HfTa3Ni3Al5 (space group Cm)
functional: r²SCAN
work of adhesion to sapphire(0001) by r2SCAN: 1.44 J/m²
wetting ratio with sapphire(0001) by r2SCAN: 0.33